First-principles data

Within DFT (r2SCAN), Ni3Pt (space group C2/m) is found to have a Ni 3d orbital occupancy per atom of 8.8, an EF-referenced center of mass of the occupied Ni 3d partial DOS of -2.19 eV, a Pt 5d orbital occupancy per atom of 9.0 and an EF-referenced center of mass of the occupied Pt 5d partial DOS of -4.03 eV. TlF (space group P4/nmm) was studied in r2SCAN+rVV10, where its Tl 6s orbital occupancy per atom equals 1.7, its Tl 6s-band center vs. VBM (occupied states) equals -2.52 eV, its Tl 6p orbital occupancy per atom equals 0.7, its Tl 6p-band center vs. VBM (occupied states) equals -2.89 eV, its F 2p orbital occupancy per atom equals 5.6 and its F 2p-band center vs. VBM (occupied states) equals -2.75 eV.